Calculated properties

DD-PBE0 + transition-state theory with r2SCAN prefactors gives H_int in a-InGaSnZnO, In:Ga:Sn:Zn = 2:1:1:2 (145-atom model no. 5) (remark: a learned potential made the glass; the activation energy is too high, to judge by measurements on In-Ga-Zn oxides) a log₁₀(D / cm² s⁻¹) in charge state +1 at 100 °C of -18.6, a log₁₀(D / cm² s⁻¹) in charge state +1 at 200 °C of -14.8, a log₁₀(D / cm² s⁻¹) in charge state +1 at 300 °C of -12.4 and a log₁₀(D / cm² s⁻¹) in charge state +1 at 400 °C of -10.7.
ωB97M-V//r2SCAN+rVV10 gives SiHCl3 adsorbed on bare bixbyite In2O3(111) (coverage 0.56 per nm², reacted: split into SiHCl2 (on O) and Cl (on In), 1 Si-Cl bond opened) (remark: not checked against measurements; other products may be lower) a reactive adsorption energy E<sub>ads</sub> vs. gas-phase adsorbate (more negative = stronger binding) of -3.35 eV.
r2SCAN+rVV10 gives Y in place of Hf at the 180° domain wall on (010) in polar orthorhombic (Pca21) HfO2 (with the tetragonal pattern kept and the polar layers in register, at +1% biaxial strain across the polar axis, charge -1, defect at (0, 0, 0) of the non-polar parent's cell, one defect per 53 Å² of wall) (remark: not checked against measurements; uncorrected for its images' field, which can attract the wall) a defect–domain-wall binding energy (positive = attractive) of 0.017 eV and an absolute difference in defect energy between the two domains of 0.000 eV.
harmonic transition-state theory on optB88-vdW//rev-vdW-DF2 gives the reaction Cu(CF2C(O)CHC(CF3)O)(cod)* → Cu(cod)* + CF2C(O)CHC(CF3)O* on Al/Cu-terminated η2-CuAl(001) (axes b < c < a) (cod: 1,5-cyclooctadiene) (remark: the same calculation in rev-vdW-DF2 missed its lab check on barriers) a decadic logarithm of the forward rate coefficient in s⁻¹ at 200 °C of 9.9, a decadic logarithm of the forward rate coefficient in s⁻¹ at 300 °C of 10.7, a decadic logarithm of the forward rate coefficient in s⁻¹ at 400 °C of 11.2 and a log10 of the reverse rate coefficient in s⁻¹ per surface site at 300 °C, for unit coverages of the reacting species of 5.5.
r2SCAN ΔSCF on HSE06 geometries gives an O atom (bonded to 1 Si at 1.62 Å and 1 Ga at 1.82 Å with an angle of 130°; 0.5 Å into the amorphous SiO2 from the interface) in a stack of amorphous SiO2 on β-Ga2O3(001) (remark: atoms' shifts narrowly missed their lab check; one small model of the interface; includes this model's interface dipole) a ΔE<sub>B</sub>(O 1s) relative to the average inside β-Ga<sub>2</sub>O<sub>3</sub> of -0.36 eV.
transition-state theory on r2SCAN+rVV10 with RPBE's prefactor predicts that a Zr monomer at a close-packed step on Ni(100) (remark: this method missed its lab check on barriers; the adatom is metastable, as it's lower once it enters or rearranges the surface) has a hopping rate per path along the step edge, at its foot, at 25 °C of 3.6e+07 s⁻¹, a hopping rate per path along the step edge, at its foot, at 100 °C of 3.3e+08 s⁻¹, a hopping rate per path along the step edge, at its foot, at 250 °C of 4.2e+09 s⁻¹ and a hopping rate per path along the step edge, at its foot, at 400 °C of 1.7e+10 s⁻¹.
r2SCAN gives an O atom (bonded to 1 Ga and 2 Zn; 2.82 Å from the defect) at an O vacancy holding one H (charge -1; as H on metal; the missing O was bonded to 3 In; nearest metals In at 1.7 Å, In at 1.7 Å, In at 2.2 Å, Zn at 3.1 Å and Zn at 3.3 Å) in InGaZnO<sub>4</sub> (amorphous, low density, 4.75 g/cm³) (remark: such values missed their lab check; a learned potential made the glass; it may ionize in a larger cell; metals trap two of the electrons, and in HSE06 such forms are almost never as stable as charge +1) a ¹⁷O quadrupole coupling C_Q (eQV_zz/h) of 5.47 MHz and an asymmetry parameter of the nuclear quadrupole interaction of 0.72.
transition-state theory on r2SCAN+rVV10 gives the reaction Si-O + CH3OH → Si-OCH3 + H-O of one molecule with one Si-O bond in amorphous Si<sub>36</sub>O<sub>75</sub>H<sub>6</sub> cell representing SiO<sub>2</sub> with one OH per six silicon atoms (a single typical 1.61 Å bond between the attacked Si (bound to 4 O) and the leaving O (bound to 2 Si, bond angle 156°)) (remark: not checked against measurements; the glass is a bond-switching model; no tunnelling or back reaction) a log10 of the pre-exponential factor in s⁻¹ at 900 °C, including the zero-point contribution of 13.0.
PBEsol on HSE06 geometries predicts that a defect pair of a Zr-on-Hf substitution and a N-on-O substitution in m-HfO<sub>2</sub> (charge +2, spin 1/2, on the O site with 3 Hf at a mean 2.08 Å, about C1 symmetry, nucleus: O with 1 N at 1.38 Å, 2 Hf at 2.26 to 2.28 Å and 1 Zr at 2.28 Å, 1.38 Å from the atom with the most spin) has an isotropic hyperfine interaction with the oxygen-17 nucleus of -6.93 MHz, an A<sub>dip</sub>(¹⁷O) (A∥ = A<sub>iso</sub> + 2A_dip) of -23.1 MHz, a ¹⁷O quadrupole coupling constant of -10.7 MHz and a N↑ − N↓ in the atom's Voronoi cell of 0.134 electrons.
r2SCAN gives Er on Pb's site in tetragonal PbTiO3 (space group P4mm) a number of unpaired spins in the +1 charge state (4f electrons not counted) of 0.0 and a number of unpaired spins in the 0 charge state (4f electrons not counted) of 1.
DD-RSH-CAM gives Gd on Al's site in zinc-blende AlP (space group F-43m) (remark: a charge may not be stable) a highest thermodynamically stable charge state of 2 e.
LDA + Kubo-Greenwood on PBEsol geometries gives randomly distributed Cu_Co substitutional defects in cubic CoSi<sub>2</sub> (space group Fm-3m, no. 225) (concentration 17% on the cobalt sublattice, 5.8 per 100 sites overall, frozen ions, orientationally averaged) (remark: the extrapolation to zero broadening is over 20% unsure) a residual electrical resistivity of 8.9 μΩ-cm and a specific residual resistivity of the defects ρ<sub>0</sub>/c of 1.5 μΩ cm per % of sites.
r2SCAN on HSE06 geometries gives Cr on Sn's site in rutile SnO2 (space group P42/mnm) (charge +1, spin 1/2, about D2h symmetry, nucleus: Sn with 6 O at 2.06 to 2.09 Å, 5.87 Å from the atom with the most spin, mean of 4 alike) (remark: the ground state is unsure; the isotropic part lacks core polarization) an isotropic component of the tin-119 hyperfine tensor of -20.8 MHz and an anisotropic ¹¹⁹Sn hyperfine coupling constant b (A∥ = a + 2b) of -0.35 MHz.
PBEsol on HSE06 geometries predicts that a defect pair of a vacant O site and a La-on-Al substitution in corundum (Al<sub>2</sub>O<sub>3</sub>) (charge -1, spin 1/2, about C1 symmetry, nucleus: O with 3 Al at 1.79 to 1.90 Å and 1 La at 2.45 Å, 2.45 Å from the atom with the most spin) has an isotropic hyperfine interaction with the oxygen-17 nucleus of -30.4 MHz, an A<sub>dip</sub>(¹⁷O) (A∥ = A<sub>iso</sub> + 2A_dip) of -5.04 MHz, a ¹⁷O quadrupole coupling constant of 2.64 MHz and a N↑ − N↓ in the atom's Voronoi cell of 0.048 electrons.
LAK predicts that H_i in a-HfO<sub>2</sub>/a-SiO<sub>2</sub> between TiN(001) electrodes (+1.7 O/nm²) (8.5 Å from the electrode's outer plane at interface 1 (with the amorphous HfO2) and 3.7 Å from the boundary between the oxides, in the amorphous HfO2, 8.6×10¹³ per cm²) (remark: one site in one model; the charge is unsure) has a stable charge state for E<sub>F</sub> at the electrode Fermi level of -1 e.
DD-PBE0 on HSE06 geometries predicts that a defect pair of a Sn-on-Si substitution and a S-on-O substitution in low quartz (SiO<sub>2</sub>) (charge -1, spin 1/2, about C1 symmetry, nucleus: O with 1 Si at 1.57 Å and 1 Sn at 2.00 Å, 2.0 Å from the atom with the most spin) has an isotropic hyperfine interaction with the oxygen-17 nucleus of -13.8 MHz, an A<sub>dip</sub>(¹⁷O) (A∥ = A<sub>iso</sub> + 2A_dip) of -1.43 MHz, a ¹⁷O quadrupole coupling constant of -5.11 MHz and a N↑ − N↓ in the atom's Voronoi cell of 0.007 electrons.
CCSD(T)//ωB97X-D3(BJ) predicts that the bimolecular gas-phase exchange MoF<sub>5</sub> + AlI<sub>3</sub> → MoF<sub>4</sub>I + AlFI<sub>2</sub> (remark: not checked against measurements) has a ΔH<sub>rxn</sub> at 298 K of -52.7 kJ/mol.
harmonic transition-state theory on rev-vdW-DF2 gives the elementary step *CH<sub>3</sub>CH(CH<sub>3</sub>)OH → *CH<sub>3</sub>CH(CH<sub>2</sub>)OH + *H on Ir(111) in the presence of 1.9 adsorbed MeCp per nm² (1.61 nm² of surface per periodic cell) (remark: this method missed its lab check on clean surfaces' barriers; may be too fast, as any rise to the separated fragments isn't counted) a decadic logarithm of the forward rate coefficient in s⁻¹ at 200 °C of 4.8, a decadic logarithm of the forward rate coefficient in s⁻¹ at 300 °C of 6.0 and a decadic logarithm of the forward rate coefficient in s⁻¹ at 400 °C of 6.8.
r2SCAN+rVV10 gives the reaction Al-O + H2 → Al-H + H-O of one molecule with one Al-O bond in HfAl<sub>2</sub>O<sub>5</sub> (amorphous) (post-reaction configuration for one typical 1.82 Å bond, original first shell of the attacked Al: 5 O, of the leaving O: 3 Al at 98° and 132° to the bond) (remark: a learned potential made the glass; other bonds change too; the attacked bond doesn't fully break) a Bader atomic charge Q of the attacked aluminum centre of 2.48 e, a q<sub>Bader</sub>(leaving O) of -1.50 e, a partial charge (Bader) on the attacking H of the molecule of -0.77 e and a Bader charge of the transferred hydrogen of 0.63 e.
HSE06+D3(BJ) gives an O dangling bond (backed by two Hf) near the interface of amorphous HfO2 on monolayer WS2 (1.2 Å into the amorphous HfO2 from interface 2) (remark: one site in one model; one charge is only metastable; this method missed its lab check) a trap level E<sub>t</sub>(0/-1) measured from E<sub>V</sub> of the WS<sub>2</sub> monolayer of -0.18 eV.
LAK ΔSCF on r2SCAN geometries predicts that an In atom (with a share of the trapped electrons; neighbours O at 2.08, 2.16, 2.24 and 2.33 Å; nearest metal In at 2.91 Å; 1.9 Å from the defect) at an O vacancy with one H 2.5 Å away (charge -1; as H on metal; the missing O was bonded to 2 In, 1 Ga and 1 Zn; the metals nearest to the vacant site are In at 1.8 Å, In at 1.9 Å, Ga at 2.3 Å, Zn at 2.5 Å and Zn at 3.7 Å) in amorphous In-Ga-Zn oxide (In:Ga:Zn = 1:3:2) (remark: not checked against measurements; a learned potential made the glass; metals trap two of the electrons, and in HSE06 such forms are almost never as stable as charge +1; without the cell's charged background, about 0.2 eV higher per unit of positive charge) has an indium 3d core-level binding energy minus its mean value in the film without defects of -0.35 eV.
r2SCAN+rVV10//rev-vdW-DF2 gives NH<sub>2</sub>NH adsorbed at Ru(10-15) with 2.4 nm⁻² of pre-adsorbed Me-amd (1.69 nm² cell, Me-amd: N,N'-dimethylacetamidinate) (remark: the same calculation in rev-vdW-DF2 missed its lab check on clean surfaces) a formation energy relative to NH<sub>3</sub>(g) and H<sub>2</sub>(g) of 0.64 eV.
detailed balance with unit sticking on rev-vdW-DF2 gives SiBr<sub>3</sub>I adsorbate on Mo<sub>5</sub>Si<sub>3</sub>(110), Si-terminated (remark: this method missed its lab check on binding energies) a log10 of the desorption rate constant in s⁻¹ at 200 °C of 9.3, a log10 of the desorption rate constant in s⁻¹ at 300 °C of 10.6 and a log10 of the desorption rate constant in s⁻¹ at 400 °C of 11.5.
PBEsol predicts that the band of the symmetric N-C stretch of CH3 bonded to N (one mode per cell) at the reacting site after the step SiMe3(NMe2) → SiMe3* + NMe2* on Cu(111) (clean) (cell covering 0.9 square nanometres) (remark: such values missed their lab check in r2SCAN+rVV10; the product may have lower forms) has a ν̃_harm of 924 1/cm.
rev-vdW-DF2 gives the reaction Hf(N(CH3)2)3N* + H* → Hf(N(CH3)2)2N* + HN(CH3)2* on Hf/N-terminated HfN(100) (remark: this method puts whole depositions too far uphill) a Δ<sub>r</sub>E for separately adsorbed species of 0.64 eV.
r2SCAN+rVV10 with HSE06 band edges gives Co on Ge's site in cristobalite-like GeSe2 (space group I-42d) (remark: this method missed its lab check on levels) a ZPL for capture of a valence-band hole (initial charge state -2) of 1.51 eV, a Franck-Condon shift d<sub>FC</sub> for capture of a hole by a center of charge -2 of 0.19 eV, a mean energy of the phonons coupled to hole capture by a centre of charge -2 of 28 meV, a lower bound to the Huang-Rhys S factor for hole capture at a centre in charge state -2 of 7.0, a classical barrier for nonradiative hole capture in charge state -2 of 2.22 eV and a full width at half maximum of the emission band at 300 K for hole capture at charge -2 of 0.25 eV.
ωB97M-V/C-PCM//B3LYP-D4 predicts that OH⁻-induced splitting of SiF<sub>3</sub>-OSi(OH)<sub>3</sub> (SiO<sub>2</sub> model cluster) at its Si–O bond under aqueous conditions (with 6 extra explicit water molecules and 1 M etchant, via an associative route) (remark: this method missed its lab check) has a Gibbs free energy barrier at 25 °C (largest rise from the reactants or any preceding minimum) of 63.9 kJ/mol and a log10 k (Eyring, per bond, k in s⁻¹, 25 °C, 1 M etchant) of 1.6.
HSE06 predicts that a defect pair of a vacant C site and a vanadium-on-Si substitution in 4H-SiC (4H polytype, charge 0, spin 1/2, on the hexagonal site of C and the hexagonal site of Si, about Cs symmetry, nucleus: Si with 4 C at 1.87 to 1.90 Å, 3.13 Å from the atom with the most spin, mean of 4 alike) (remark: the isotropic part lacks core polarization) has an isotropic HFCC of ²⁹Si of -20.7 MHz and a ²⁹Si dipolar hyperfine coupling T (A∥ = a<sub>iso</sub> + 2T) of -0.99 MHz.
HISS + transition-state theory with a kT/h prefactor gives a Ge dangling bond (backed by three Ge) near the interface of HfO2 on Ge(001) (0.6 Å into the Ge from interface 1, the upper (001) face of Ge against HfO2, total charge 0, reaction: Ge-H → bare Ge + H in a nearby bond) (remark: one path at one site in one model; a route with other bond changes is lower; the bonds that change differ from those named; not checked against measurements) a lg(k<sub>f</sub>/s⁻¹), ZPE-corrected, at 125 °C of -15.0, a lg(k<sub>f</sub>/s⁻¹), ZPE-corrected, at 400 °C of -3.3, a decadic logarithm of the ZPVE-corrected rate constant of the reverse reaction in s⁻¹ at 125 °C of 2.6 and a decadic logarithm of the ZPVE-corrected rate constant of the reverse reaction in s⁻¹ at 400 °C of 7.0.
HSE06 predicts that a Bi-on-Nb substitution in B-Nb<sub>2</sub>O<sub>5</sub> (space group C2/c, no. 15) (remark: a further charge may be stable) has a highest thermodynamically stable charge state of 1 e and a lowest stable net charge of -2 e.
PBEsol on HSE06 geometries gives a defect pair of an Y-on-Hf substitution and a Ga-on-Hf substitution in ordered Hf<sub>0.5</sub>Zr<sub>0.5</sub>O<sub>2</sub> (space group Pc, no. 7) (polar orthorhombic phase, Hf and Zr in alternate (001) planes, charge -1, spin 1/2, about C1 symmetry, nucleus: Ga with 6 O at 1.95 to 2.10 Å, part of the defect, 1.95 Å from the atom with the most spin) (remark: a lower, rearranged state exists) a N↑ − N↓ in the atom's Voronoi cell of -0.007 electrons.
r2SCAN-D4/SMD//B3LYP-D4 predicts that the aqueous cleavage of the Si-O bond of Si(OH)3-OB(OH)2 (a cluster model of borosilicate glass) by H2F3⁻ (3 further explicit waters, etchant at 1 mol/L, associative path) (remark: this method missed its lab check) has a ΔG<sub>RC</sub> relative to isolated reactants (T = 25 °C) of -8.6 kJ/mol, a first transition-state free energy referenced to the reactants at infinite separation (silicon–fluorine bond formation, 25 °C) of 30.8 kJ/mol, a G(adduct intermediate) − G(separated reactants) at 25 °C of 14.3 kJ/mol, a ΔG(TS2, Si–O cleavage + 2 H transfers) vs. separated reactants at 25 °C of 18.4 kJ/mol and a free energy of the product complex with respect to the isolated reactants at 25 °C of -22.3 kJ/mol.